DFT results

crystal & space group & system & method & remark & result \\
\hline
monoclinic ZrO$_{2}$ & - & interstitial H complexed with interstitial H, charge +1, spin 1/2, about C1 symmetry, nucleus: O with 4 Zr at 2.14 to 2.29 Å, 2.14 Å from the atom with the most spin & r²SCAN on HSE06 geometries & this charge is never the stable one & quadrupole coupling eQVzz/h of ¹⁷O -0.41 MHz; net spin on the atom (in its Voronoi cell) 0.066 electrons \\
α-quartz SiO2 & P3221 & Ge on Si's site, charge -1, spin 1/2, about C1 symmetry, nucleus: O with 1 Si at 1.59 Å and 1 Ge at 1.80 Å, 1.8 Å from the atom with the most spin & r²SCAN on HSE06 geometries & a lower, rearranged state exists & quadrupole coupling eQVzz/h of ¹⁷O -5.55 MHz; net spin on the atom (in its Voronoi cell) 0.029 electrons \\
HfSiO4 & I41/amd & vacancy of O next to interstitial H, charge -2, spin 1/2, about C1 symmetry, nucleus: O with 1 Si at 1.72 Å and 2 Hf at 2.09 to 2.21 Å, 3.79 Å from the atom with the most spin & HSE06 & the sign means little, as η is near 1 & quadrupole coupling eQVzz/h of ¹⁷O 2.83 MHz; field-gradient asymmetry η 0.93 \\
InGaZnO$_{4}$ & P2/m, #10 & interstitial F complexed with interstitial F, Ga and Zn ordered in rows, charge -1, spin 1/2, about Cs symmetry, nucleus: O with 2 Zn at 1.91 to 2.04 Å and 2 Ga at 1.93 to 2.05 Å, 2.44 Å from the atom with the most spin, mean of 2 alike & r²SCAN on HSE06 geometries & this charge is never the stable one & quadrupole coupling eQVzz/h of ¹⁷O -1.64 MHz; net spin on the atom (in its Voronoi cell) 0.065 electrons \\
HfZrO$_{4}$ & Pc, #7 & La substitutional on Hf, polar orthorhombic phase, Hf and Zr in alternate (001) planes, charge +2, spin 3/2, about C1 symmetry, nucleus: O with 1 O at 2.08 Å, 2 Hf at 2.19 to 2.26 Å and 2 Zr at 2.22 to 2.34 Å, 6.34 Å from the atom with the most spin & r²SCAN on HSE06 geometries & a lower, rearranged state exists; the defect's images may have set the spin's place & quadrupole coupling eQVzz/h of ¹⁷O -5.89 MHz; net spin on the atom (in its Voronoi cell) 0.383 electrons \\
α-Al$_{2}$O$_{3}$ & - & Al-site vacancy, charge -1, spin 1, about C1 symmetry, nucleus: O with 3 Al at 1.77 to 1.84 Å, 3.12 Å from the atom with the most spin & PBEsol on HSE06 geometries & the sign means little, as η is near 1 & quadrupole coupling eQVzz/h of ¹⁷O -0.92 MHz \\
monoclinic HfO$_{2}$ & - & interstitial C, charge +3, spin 1/2, about C1 symmetry, nucleus: O with 4 Hf at 2.10 to 2.29 Å, 2.44 Å from the atom with the most spin & r²SCAN on HSE06 geometries & this charge is never the stable one & quadrupole coupling eQVzz/h of ¹⁷O -1.24 MHz; net spin on the atom (in its Voronoi cell) 0.044 electrons \\
wurtzite ZnO & P63mc & Cr on Zn's site, charge +2, spin 1, about C3v symmetry, nucleus: O with 1 Cr at 1.79 Å and 3 Zn at 2.11 Å, 1.79 Å from the atom with the most spin & r²SCAN on HSE06 geometries & - & quadrupole coupling eQVzz/h of ¹⁷O -2.14 MHz; net spin on the atom (in its Voronoi cell) 0.033 electrons \\